Calculated properties

CaMn4Al8 (I4/mmm, #139), (101) surface, outermost layer Al, subsurface Al and Mn2Al2 by r²SCAN -> work function 4.29 eV
Mg7Zr (I4/mmm, #139), (103) surface, outermost layer Mg, subsurface Mg and Mg by r²SCAN -> work function 3.52 eV